[DFT-r2SCAN] Al1 P1 Si1 (P3m1), -1.5% biaxial strain in the (0001) plane: strain energy Es = 6.220 meV/atom, average in-plane normal stress (+ tensile, − compressive) = -3.304 GPa
[DFT-r2SCAN] ordered Cs0.75Rb0.25Br (Cmmm), +1% uniaxial strain along [001]: strain energy Es = 0.146 meV/atom, longitudinal stress in uniaxial tension (+) or compression (−) = 0.100 GPa